Compound & System & Functional & Remark & Initial-state O 1s binding-energy shift (relative to its element's mean in the defect-free film) [eV] & Initial-state O 1s binding-energy shift (relative to the same atom without the defect) [eV] \\
\hline
a-InGaZnO$_4$ at a low density of 4.75 g/cm³ & O atom (bonded to 1 In, 1 Ga and 2 Zn; 3.64 Å from the defect) at an O vacancy holding two H (charge 0; as two H on metals; the missing O was bonded to 2 In, 1 Ga and 1 Zn; nearest metals Zn at 2.0 Å, Ga at 2.4 Å, In at 2.5 Å, In at 2.5 Å and Ga at 3.3 Å) & r²SCAN & not checked against measurements; a learned potential made the glass; with the core hole its sign may differ & 0.13 & 0.11 \\
amorphous multicomponent oxide with In, Ga and Zn cations in a mole ratio of 3:1:1 & O atom (bonded to 1 In and 2 Ga; 3.19 Å from the defect) at an O vacancy holding one H (charge -1; as H on metal; the missing O was bonded to 3 In and 1 Ga; nearest metals Ga at 1.7 Å, In at 2.4 Å, In at 2.6 Å, In at 2.9 Å and In at 3.4 Å) & r²SCAN & not checked against measurements; a learned potential made the glass; it may ionize in a larger cell; metals trap two of the electrons, and in HSE06 such forms are almost never as stable as charge +1; includes a lasting rearrangement of the glass; without the cell's charged background, about 0.2 eV higher per unit of positive charge; with the core hole its sign may differ & 0.08 & -0.12 \\